Calculated properties

A neutral vacant arsenic site (site 2 of 3) in Pt3RuLa2As4 (P-4m2, tetragonal) (30-atom cell, from the pure elements) was studied in HSE06 (remark: doubtful: it includes the strain energy of another functional's geometry), where its defect formation energy equals 0.93 eV. The (110) face of Heusler AlPd2Ti (Fm-3m, cubic) (6.6 Å film) was studied in r2SCAN, where its γ_surf equals 1.56 J/m^2. ordered Zr0.75Ti0.25S2 (R-3m, rhombohedral) was studied in r²SCAN+rVV10, where its computed minimum direct band gap equals 0.815 eV. Within HSE06, the (100) face of Zn5Pd2Ir (I4/mmm, tetragonal) (7.8 Å film) (remark: doubtful) is found to have a density of states N(E) averaged over approximately EF ± 0.2 eV of 0.353 states/eV per atom. Within SevenNet-0 (machine-learned potential), a neutral vacant oxygen site (site 4 of 4) in TeSO4 (Cc, monoclinic) (24-atom cell, from the pure elements) is found to have a defect formation energy of 2.79 eV. Antimony on the magnesium site (site 1 of 2) in MoWMg2O6 (R3, rhombohedral) (1 in 8) was studied in optB88-vdW+U, where its density of states N(E) averaged over approximately EF ± 0.4 eV equals 0.284 states/eV per atom, its degree of spin polarisation around EF equals -71.43 %, its net magnetic moment of the simulation cell (spin only) equals 6.943 Bohr magnetons and its largest local magnetic moment (spin contribution) equals 2.515 Bohr magnetons. Within PBEsol, SnSe3 (P21/m) is found to have a unit-cell parameter a of 5.783 Å, a unit cell dimension b of 4.090 Å, a c of 9.306 Å, a calculated density of 5.575 g cm⁻³, a nearest-neighbor distance averaged over all atoms of 2.518 Å and a conventional unit cell angle β of 105.7 deg. The (10-11) face of Hf2CN4 (P-3m1, trigonal) (11.3 Å film) was studied in vdW-DF-C09, where its γ_surf equals 1.24 J/m^2. Lead on the antimony site in CuSbSnS4 (Imma, orthorhombic) (1 in 4) was studied in r2SCAN, where its density of states N(E) averaged over approximately EF ± 0.4 eV equals 0.248 states/eV per atom. The (001) surface of ScPdP (Pnma) (3.7 Å film) was studied in MACE-MPA-0 (machine-learned potential), where its γ_surf equals 1.56 J/m^2. A neutral Pt vacancy (next to 4 Mg, 4 Pt and 4 Zr) in Mg2ZrPt3 (P4/mmm) (24-atom cell) was studied in revTPSS, where its density of states N(E) averaged over approximately EF ± 0.4 eV equals 0.535 states/eV per atom. The (100) face of Zn5Ti2Si (Pbam, orthorhombic) (10.9 Å film) was studied in PBEsol, where its nearest-neighbor distance averaged over all atoms equals 2.556 Å, its slab thickness between the outermost nuclei equals 10.47 Å and its separation of the closest pair of atoms equals 2.473 Å. Within r2SCAN, the (101) face of Al4PtGe (P4/mmm, tetragonal) (6.9 Å film) is found to have a WF of 3.89 eV. Co substituting for Cu in LaScCu4 (Cmmm) (1 in 16) was studied in r2SCAN, where its unit-cell parameter a equals 4.228 Å, its unit cell dimension b equals 7.319 Å, its c equals 6.938 Å, its average distance from the impurity site to the 7 nearest atoms equals 2.628 Å and its volume change per atom equals -0.519 %. A 2D slab of Sn2Ti2NbS10 (C2/m, monoclinic) (1 layer) was studied in r²SCAN+D3(BJ), where its energy of cleavage equals 0.35 J/m^2. CuAgSrGe2 (F222, orthorhombic) was studied in PBEsol+U+SOC, where its density of states N(E) averaged over approximately EF ± 0.4 eV equals 0.337 states/eV per atom. Within mBEEF, TaZr4Hf3N8 (P3m1, trigonal) is found to have a density of states N(E) averaged over approximately EF ± 0.4 eV of 0.267 states/eV per atom. Within HSE06, iridium on the strontium site in tetragonal strontium titanium oxide (I4/mcm, tetragonal) (1 in 8) is found to have a substitutional energy of 10.38 eV. The (100) surface of Hf2IrSi2 (P4/mbm) (9.3 Å film) was studied in PBEsol, where its γ_surf equals 2.30 J/m^2. Within r2SCAN, a neutral vacant aluminum site (site 3 of 4) in Al4GaScN6 (P3m1, trigonal) (36-atom cell) is found to have a mean radial shift ⟨Δr⟩ of the defect's first neighbours (negative if inward) of 0.273 Å and a maximum host-atom displacement Δr_max of 0.321 Å. Within r2SCAN, Zr substituting for Sr in Sr2CaInN (P4/mmm) (1 in 16) (remark: doubtful) is found to have a substitutional energy of -1.49 eV. Neutral zirconium on the copper site in Al3CuZr3Si2 (P31m, trigonal) (54-atom cell) was studied in LDA, where its density of states N(E) averaged over approximately EF ± 0.4 eV equals 0.516 states/eV per atom. A neutral scandium self-interstitial in Pd5ScS (P4/mmm, tetragonal) (28-atom cell, from the pure elements) was studied in PBEsol, where its defect formation energy equals -0.27 eV. The (0001) surface of IrPt3Sb8 (R-3) (7.5 Å film) was studied in MACE-MPA-0 (machine-learned potential), where its γ_surf equals 0.87 J/m^2.